Calculated properties

At the transition-state theory on rev-vdW-DF2//r2SCAN+rVV10 level, the reaction N-H* + SiH2(NEt2)2 → N-SiH2(NEt2)* + HNEt2 (SiH2(NEt2)2 = bis(diethylamino)silane) on a-Si$_{3}$N$_{4}$ slab terminated by NH$_{2}$ (4.3 nm⁻²) and NH (4.3 nm⁻²) (cell footprint 2.33 nm², gas pressure set to 10 Pa) (remark: this method missed its lab check on sticking probabilities; its edge-sharing tetrahedra may be unusually reactive; one patch of a glass that a learned potential made; the slab has a lower form) shows a log10 of the net rate per site in s⁻¹ at 150 °C, ignoring competing reactions of -9.3, a log10 of the net rate per site in s⁻¹ at 250 °C, ignoring competing reactions of -8.1, a log10 of the net rate per site in s⁻¹ at 350 °C, ignoring competing reactions of -7.4 and a log10 of the net rate per site in s⁻¹ at 450 °C, ignoring competing reactions of -6.8. At the transition-state theory on r2SCAN+rVV10 level, the reaction [C5H4N]* + Ru(EtCp)2 → EtCp* + [C5H4N]Ru(EtCp)* (Ru(EtCp)2 = bis(ethylcyclopentadienyl)ruthenium) at a full inhibitor layer of pyridine (bound by pyridine → C5H4N* + ½ H2; 4.5 per nm²) on bare TiN(100) slab (cell footprint 1.78 nm², gas pressure set to 10 Pa) (remark: not checked against measurements; from a constrained structure, not a true saddle; the final products' energy is unknown; with estimated vibrations) shows a log10 of the net rate per site in s⁻¹ at 150 °C, ignoring competing reactions of -91.6, a log10 of the net rate per site in s⁻¹ at 250 °C, ignoring competing reactions of -74.3 and a log10 of the net rate per site in s⁻¹ at 350 °C, ignoring competing reactions of -62.5. According to transition-state theory on r2SCAN+rVV10, the reaction O-H* + GaMe3 → O-GaMe2* + CH4 (GaMe3 = trimethylgallium) at a full inhibitor layer of aniline (bound by aniline + OH* → C6H6N* + H2O; 4.5 per nm²) on amorphous Al$_{2}$O$_{3}$ with 7.2 OH per 100 Å² of surface (cell footprint 1.11 nm², gas pressure set to 10 Pa) (remark: not checked against measurements; one patch of a glass that a learned potential made; the slab has a lower form; with estimated vibrations) has a log10 of the net rate per site in s⁻¹ at 150 °C, ignoring competing reactions of -15.1, a log10 of the net rate per site in s⁻¹ at 250 °C, ignoring competing reactions of -12.9 and a log10 of the net rate per site in s⁻¹ at 350 °C, ignoring competing reactions of -11.4. According to transition-state theory on optB88-vdW//r2SCAN+rVV10, the reaction O-H* + MoCl5 → O-MoCl4* + HCl at a full inhibitor layer of butanethiol (bound by BuSH + OH* → C4H9S* + H2O; 3.0 per nm²), less one molecule per cell, on hydroxylated m-ZrO$_{2}$($\bar{1}$11) with 4.5 bridging OH/nm² (cell footprint 1.33 nm², gas pressure set to 10 Pa) (remark: not checked against measurements; from a constrained structure, not a true saddle; the true top may be higher; with estimated vibrations) has a log10 of the net rate per site in s⁻¹ at 250 °C, ignoring competing reactions of -2.2, a log10 of the net rate per site in s⁻¹ at 400 °C, ignoring competing reactions of 1.3 and a log10 of the net rate per site in s⁻¹ at 550 °C, ignoring competing reactions of 3.0. According to transition-state theory on optB88-vdW//r2SCAN+rVV10, the reaction AlEt3 → AlEt2* + Et* (AlEt3 = triethylaluminium) at a full inhibitor layer of (dimethylamino)trimethylsilane (bound by SiMe3(NMe2) → SiC5H14N* + ½ H2; 1.9 per nm²), less one molecule per cell, on bare Ru(0001) (1.57 nm² cell, gas at 10 Pa) (remark: not checked against measurements; other bonds change too; the product can fall back, so it assumes a further step that takes 1 s; with estimated vibrations) has a log10 of the net rate per site in s⁻¹ at 150 °C, ignoring competing reactions of 2.7, a log10 of the net rate per site in s⁻¹ at 250 °C, ignoring competing reactions of 2.2 and a log10 of the net rate per site in s⁻¹ at 350 °C, ignoring competing reactions of 1.8. At the transition-state theory on ωB97M-V//r2SCAN+rVV10 level, the reaction O-H* + Mo(cht)(CO)3 → O-Mo(CO)3(cht·H)* (Mo(cht)(CO)3 = tricarbonyl(cycloheptatriene)molybdenum) on amorphous SiO2 with 4.1 OH per nm² (1.45 nm² cell, gas at 10 Pa) (remark: r2SCAN+rVV10 missed its lab check on sticking probabilities; a lower path may exist; one patch of a glass that a learned potential made; the product can fall back, so it assumes a further step that takes 1 s; the slab has a lower form) shows a log10 of the net rate per site in s⁻¹ at 150 °C, ignoring competing reactions of -1.5, a log10 of the net rate per site in s⁻¹ at 250 °C, ignoring competing reactions of -2.8, a log10 of the net rate per site in s⁻¹ at 350 °C, ignoring competing reactions of -4.6 and a log10 of the net rate per site in s⁻¹ at 450 °C, ignoring competing reactions of -5.9. At the transition-state theory on ωB97M-V//r2SCAN+rVV10 level, the reaction O-[C3H9Si]* + MoO2Cl2 → O-MoOCl2(O[C3H9Si])* at a full inhibitor layer of (dimethylamino)trimethylsilane (bound by SiMe3(NMe2) + H* → SiC3H9* + C2H7N; 2.7 per nm²), less one molecule per cell, on model native oxide of Mo: a-MoO$_{3}$, 4.1 OH nm⁻² (cell footprint 1.46 nm², gas pressure set to 10 Pa) (remark: not checked against measurements; from a constrained structure, not a true saddle; one patch of a glass that a learned potential made; the product can fall back, so it assumes a further step that takes 1 s; with estimated vibrations) shows a log10 of the net rate per site in s⁻¹ at 250 °C, ignoring competing reactions of -15.7, a log10 of the net rate per site in s⁻¹ at 400 °C, ignoring competing reactions of -14.6 and a log10 of the net rate per site in s⁻¹ at 550 °C, ignoring competing reactions of -14.5. According to transition-state theory on rev-vdW-DF2//r2SCAN+rVV10, the reaction Hf(NMe2)4 → C8H23HfN4* + H* (by C-H scission; Hf(NMe2)4 = tetrakis(dimethylamido)hafnium) at a full inhibitor layer of (diethylamino)trimethylsilane (bound by SiMe3(NEt2) → SiC7H18N* + ½ H2; 2.0 per nm²) on bare W(110) (1.48 nm² cell, gas at 10 Pa) (remark: not checked against measurements; an unconfirmed saddle; assumes that the H is carried off; its electronic state is in doubt; the inhibitors move aside, over an unknown barrier; with estimated vibrations) has a log10 of the net rate per site in s⁻¹ at 150 °C, ignoring competing reactions of -15.2, a log10 of the net rate per site in s⁻¹ at 250 °C, ignoring competing reactions of -13.6 and a log10 of the net rate per site in s⁻¹ at 350 °C, ignoring competing reactions of -12.5. At the transition-state theory on optB88-vdW//r2SCAN+rVV10 level, the reaction SiPh(OMe)3 → C9H13O3Si* + H* (by C-H scission; SiPh(OMe)3 = trimethoxy(phenyl)silane) on bare Mo(110) (1.12 nm² cell, gas at 10 Pa) (remark: r2SCAN+rVV10 missed its lab check on sticking probabilities; crowded by its periodic images; with estimated vibrations) shows a log10 of the net rate per site in s⁻¹ at 150 °C, ignoring competing reactions of 2.6, a log10 of the net rate per site in s⁻¹ at 250 °C, ignoring competing reactions of 4.0, a log10 of the net rate per site in s⁻¹ at 350 °C, ignoring competing reactions of 4.2 and a log10 of the net rate per site in s⁻¹ at 450 °C, ignoring competing reactions of 4.1. At the transition-state theory on r2SCAN+rVV10 level, the reaction [C2H5O]* + MoCl5 → Cl* + [C2H5O]MoCl4 at a full inhibitor layer of ethanol (bound by EtOH + OH* → C2H5O* + H2O; 5.9 per nm²) on amorphous HfO2 with 6.7 OH per nm² (1.19 nm² cell, gas at 10 Pa) (remark: not checked against measurements; an unconfirmed saddle; one patch of a glass that a learned potential made; with estimated vibrations) shows a log10 of the net rate per site in s⁻¹ at 250 °C, ignoring competing reactions of -6.5, a log10 of the net rate per site in s⁻¹ at 400 °C, ignoring competing reactions of -5.5 and a log10 of the net rate per site in s⁻¹ at 550 °C, ignoring competing reactions of -4.8. At the transition-state theory on optB88-vdW//r2SCAN+rVV10 level, the reaction [C5H4N]* + HfI4 → I* + [C5H4N]HfI3* at a full inhibitor layer of pyridine (bound by pyridine → C5H4N* + ½ H2; 4.7 per nm²) on Cu (111), bare (cell footprint 1.48 nm², gas pressure set to 10 Pa) (remark: not checked against measurements; a higher saddle may lie on the way; a surface atom is drawn up, over an unknown barrier; from a constrained structure, not a true saddle; the product can fall back, so it assumes a further step that takes 1 s; with estimated vibrations) shows a log10 of the net rate per site in s⁻¹ at 150 °C, ignoring competing reactions of -27.2, a log10 of the net rate per site in s⁻¹ at 250 °C, ignoring competing reactions of -22.3 and a log10 of the net rate per site in s⁻¹ at 350 °C, ignoring competing reactions of -19.8. At the transition-state theory on ωB97M-V//r2SCAN+rVV10 level, the reaction MoOCl4 → MoOCl3* + Cl* on amorphous WO$_{3}$ with 4.1 OH/nm² (model of the native oxide on W) (cell footprint 1.46 nm², gas pressure set to 10 Pa) (remark: r2SCAN+rVV10 missed its lab check on sticking probabilities; one patch of a glass that a learned potential made; the product can fall back, so it assumes a further step that takes 1 s; with estimated vibrations) shows a log10 of the net rate per site in s⁻¹ at 150 °C, ignoring competing reactions of -0.4, a log10 of the net rate per site in s⁻¹ at 250 °C, ignoring competing reactions of -3.0, a log10 of the net rate per site in s⁻¹ at 350 °C, ignoring competing reactions of -4.8 and a log10 of the net rate per site in s⁻¹ at 450 °C, ignoring competing reactions of -6.1.